Calculated properties

[Pb(C6H5O2)(H2O)2]⁺ in aqueous solution, distorted seesaw, singlet, ligand bound by 1 phenolic O and 1 phenolic OH, protonated at coordinated phenolic O; ligand, in any protonation state: catecholate
functional: B3LYP-D4/C-PCM with no outer waters
O-H bond distance (most positive H): 0.971 Å
zero-point energy: 378.9 kJ mol⁻¹
CN_Pb: 4

monoanion [Ta(C4H3O5)(OH)3]⁻ in water solution, distorted octahedral, singlet, ligand bound by 1 alcohol O and 2 carboxyl O; ligand, in any protonation state: L-malate
functional: B3LYP-D4/C-PCM with no outer waters
O-H bond distance (most positive H): 0.969 Å
zero-point energy: 298.8 kJ mol⁻¹
CN_Ta: 6

aqueous [Ti(C2H4NO2)(OH)(H2O)3]²⁺, distorted octahedral, singlet, ligand bound by 1 O on N and 1 carbonyl O, protonated at amide N; ligand, in any protonation state: acetohydroxamate
functional: B3LYP-D4/C-PCM with no outer waters
O-H bond distance (most positive H): 0.974 Å
zero-point energy: 410.9 kJ mol⁻¹
CN_Ti: 6

monoanion [ScF3(OH)(H2O)2]⁻ in water solution, distorted octahedral, singlet
functional: B3LYP-D4/C-PCM with no outer waters
O-H bond distance (most positive H): 0.970 Å
zero-point energy: 167.5 kJ mol⁻¹
CN_Sc: 6

aqueous [Hf(H3SiO4)2(H2O)6]²⁺ ion, dodecahedral, singlet, ligand bound by 2 O, protonated at O ×6; ligand, in any protonation state: silicate
functional: B3LYP-D4/C-PCM with no outer waters
O-H bond distance (most positive H): 0.971 Å
zero-point energy: 648.8 kJ mol⁻¹
CN_Hf: 8

aqueous [GaF3(OH)(H2O)]⁻, trigonal bipyramidal, singlet
functional: B3LYP-D4/C-PCM with no outer waters
O-H bond distance (most positive H): 0.972 Å
zero-point energy: 110.9 kJ mol⁻¹
CN_Ga: 5

[WOF2(OH)3]2- (solvent: water), octahedral, doublet
functional: B3LYP-D4/C-PCM with no outer waters
O-H bond distance (most positive H): 0.970 Å
zero-point energy: 117.2 kJ mol⁻¹
CN_W: 6

aqueous [Ge(C3H2O4)2(OH)(H2O)]⁻, octahedral, singlet, ligand bound by 4 carboxyl O; ligand, in any protonation state: malonate
functional: B3LYP-D4/C-PCM with no outer waters
O-H bond distance (most positive H): 0.974 Å
zero-point energy: 393.4 kJ mol⁻¹
CN_Ge: 6